Computed values

With r2SCAN, we obtain for a neutral Hf vacancy (VHf) (6-fold site) in Hf<sub>5</sub>AlSn<sub>2</sub> in C2/c (32-atom cell) (remark: doubtful: the result may have an error that comes from the set-up or the analysis) a mean outward shift of the defect site's first shell of neighbours of -0.144 Å.

Calculations on the (100) surface of BaIrRhSi<sub>2</sub> in I-4m2 (8.2 Å film) with SevenNet-l3i5 (machine-learned potential) yield a surface energy of 0.99 J/m2.

Calculations on In<sub>2</sub>AlGa<sub>3</sub>Te<sub>5</sub>Se in Cm with PET-OMAD-S+D3(BJ) (machine-learned potential) yield a shear modulus (Hill average) of 18.37 GPa, a Young's modulus (Hill average) of 46.05 GPa, a highest zone-centre vibration of the computed cell of 346.7 cm⁻¹, an energy of mixing from In2Ga4Te5Se and In2Al4Te5Se in the Cm structure of 0.686 meV/atom and a Poisson's ratio (Hill average) of 0.254.

With LDA, we obtain for the (101) surface of Ca<sub>4</sub>Mg in I4/m (11.1 Å film) a theoretical band gap of 0.00 eV.

Calculations on the (10-10) surface of LaVN<sub>2</sub> in P3<sub>1</sub>21 (11.2 Å film) with PBEsol+DMFT yield a largest lasting moment of a d shell in the paramagnet of 1.006 μB and a largest instantaneous moment of a d shell of 1.932 μB.

Calculations on Se<sub>2</sub>O in C2 with EV93 (remark: doubtful) yield a refractive index at 589 nm of 4.346.

Calculations on the (11-20) surface of Mg2BiN in R-3m (8.2 Å film) with HSE06 (remark: doubtful: it includes the strain energy of another functional's geometry) yield a surface energy of 1.22 J/m2.

With N12-SX, we obtain for the (010) surface of Al<sub>2</sub>Si<sub>2</sub>O<sub>7</sub> in P2<sub>1</sub>/c (4.7 Å film) a theoretical band gap of 6.07 eV.

With LDA, we obtain for the (010) surface of Sr<sub>2</sub>Zn<sub>3</sub>O<sub>5</sub> in Immm (8.4 Å film) an electron affinity of 2.74 eV.

With HSE06, we obtain for TiMo<sub>2</sub>Ge<sub>6</sub> in C222 a formation energy of -0.24 eV/atom.

Calculations on the (110) surface of BaPdO3 in C2/m (9.7 Å film) with HISS+SOC yield a theoretical band gap of 4.06 eV.

With r²SCAN+rVV10, we obtain for NiAu5Cu6 in Cmmm a density of states within about 0.4 eV of the Fermi level of 0.312 states/eV per atom.